tetragonal Al6AgSr (P4/mmm, tetragonal) by PBEsol+D3(BJ) (remark: doubtful: it includes the strain energy of another functional's geometry) => formation enthalpy -0.13 eV/atom
cubic Ir3Ti (Pm-3m, cubic), constrained to the TiNi3 lattice by HSE06 (remark: without LO-TO splitting) => highest optical phonon frequency at Γ 359 cm-1
Mg3Zn3SiO8 (C2/m) by r2SCAN => avg. NN distance at the Si site (6 neighbors) 1.815 angstrom
Ti2V2GeSi (P4mm) by rev-vdW-DF2 => D(E) averaged from about 0.2 eV below to about 0.2 eV above E_F 0.576 states/eV per atom
rhombohedral Mo2VN3 (R32, rhombohedral) by PBEsol => compression modulus 375 GPa
orthorhombic SbAsS3 (Pmn21, orthorhombic) by HSE06+D3(BJ) => computed band gap 1.65 eV [experimental value: SbAsS3 (amorphous): optical gap 1.87 eV (film, 298 K, indirect allowed Tauc fit, after 532 nm laser illumination, optical transmission)]
rhombohedral AlBN2 (R3m, rhombohedral), 3 GPa by r2SCAN => relative change in volume ΔV/V_0 -1.111 %
Cu2InAlS4 (I-42m) by HISS => compression modulus 80 GPa
tetragonal Ti2ZrLuP2 (I4mm, tetragonal), biaxially strained by +1.5% in the (001) plane by PBEsol (remark: without LO-TO splitting) => highest optical phonon frequency at Γ 340 cm-1
ScBrI2 (C2/m) by LDA => frequency of the lowest Γ-point optical mode (negative values denote imaginary frequencies) 41.92 cm-1
rhombohedral PbLu2Cl2 (R-3m, rhombohedral) by rVV10 => mean atomic volume 27.7 Å³/atom
NbVRe2 (Fm-3m) by r2SCAN => electron-phonon resistivity at 300 K 12.6 μΩ-cm
tetragonal ScLaOTe2 (P4/nmm, tetragonal) by HSE06 (remark: doubtful) => computed band gap 0.22 eV
rhombohedral InAg2NaCl6 (R3, rhombohedral) by WC => formation enthalpy -1.17 eV/atom
tetragonal W2BiAuO8 (I-4, tetragonal) by MACE-MPA-0 (machine-learned potential) => frequency of the lowest Γ-point optical mode (negative values denote imaginary frequencies) -44.84 cm-1
tetragonal BaKSeBr (P4/mmm, tetragonal) by r2SCAN => average electron effective mass 0.47 mₑ